Calculations on a neutral v_N center in Zr4N (zirconium nitride) in Pm-3m, #221 (40-atom cell) with r2SCAN+SOC yield an electronic DOS in a window of about ±0.4 eV centered on the Fermi energy of 0.854 states/eV per atom. With DFT-PBEsol, we obtain for IrCo2Al4 intermetallic in R-3m, #166 an electronic DOS in a window of about ±0.4 eV centered on the Fermi energy of 0.582 states/eV per atom. Calculations on an Ir_Rh center in Sr2Rh2Ga3 intermetallic in C2/m, #12 (1 in 8) with DFT-HSE06 (remark: doubtful: the cells may differ in a second way, such as a distortion that only some of them made, so their differences needn't come from the stated change) yield an electronic DOS in a window of about ±0.4 eV centered on the Fermi energy of 0.318 states/eV per atom. Calculations on an Al_As center (site 2 of 3) in La2Co3CuAs4 (lanthanum cobalt copper arsenide) in P-4m2, #115 (25% Al) with DFT (LDA) yield an electronic DOS in a window of about ±0.4 eV centered on the Fermi energy of 0.793 states/eV per atom, a DOS spin polarization near EF of -16.95 %, a total magnetization of the cell of 0.866 μ_B and a maximum spin magnetic moment on a single atom of 0.767 μ_B. With DFT-HSE06, we obtain for TaTi7N4 (tantalum titanium nitride) in Imma, #74 (middle pair) an electronic DOS in a window of about ±0.4 eV centered on the Fermi energy of 0.345 states/eV per atom. With DFT-PBEsol, we obtain for TiPo(11-20) in P63/mmc, #194 (3.7 Å film) an electronic DOS in a window of about ±0.4 eV centered on the Fermi energy of 2.136 states/eV per atom. Calculations on Pd5Ag intermetallic in P4/mmm, #123 with DFT-HSE06 yield an electronic DOS in a window of about ±0.4 eV centered on the Fermi energy of 0.918 states/eV per atom. Calculations on SnGe4 in C2/m with HISS (remark: doubtful) yield an electronic DOS in a window of about ±0.4 eV centered on the Fermi energy of 0.063 states/eV per atom. Calculations on a neutral Zr-on-Y antisite in YZrB4 in P6/mmm (24-atom cell) with DFT-PBEsol yield an electronic DOS in a window of about ±0.4 eV centered on the Fermi energy of 0.189 states/eV per atom. With BEEF-vdW, we obtain for D019 MoIr3 an electronic DOS in a window of about ±0.4 eV centered on the Fermi energy of 0.690 states/eV per atom. Calculations on a P_N center (site 1 of 2) in In3N2As in P3m1, #156 (1 in 8) with HSEsol yield an electronic DOS in a window of about ±0.4 eV centered on the Fermi energy of 0.096 states/eV per atom. Calculations on a W_Al center in full-Heusler Co2FeAl (1 in 8) with DFT-r2SCAN yield an electronic DOS in a window of about ±0.4 eV centered on the Fermi energy of 0.227 states/eV per atom, a DOS spin polarization near EF of 55.64 %, a total magnetization of the cell of 43 μ_B and a maximum spin magnetic moment on a single atom of 3.030 μ_B.